DFT results

r2SCAN+rVV10 gives β-potassium tetrahydroborate a theoretical density of 1.29 g/cm^3, a ΔE vs. competing phases of -130 meV atom⁻¹ and a cohesive energy of 3.22 eV per atom. In the lab, KBH4 (Fm-3m) shows a density of 1.177 g/cm³.